DFT results

* Cs$_3$KS$_2$ (space group P$\bar{4}$m2, tetragonal), Rb on the Cs site (site 2 of 3), 1-in-12 replacement: HSE06 (remark: doubtful: it includes the strain energy of another functional's geometry) ΔE$_{sub}$ 0.0 eV
* Hg$_3$Zn$_2$Te$_5$ (space group F222, orthorhombic), I on the Te site (site 2 of 3), 1-in-15 replacement: HSE06 (remark: doubtful: it includes the strain energy of another functional's geometry) ΔE$_{sub}$ 0.8 eV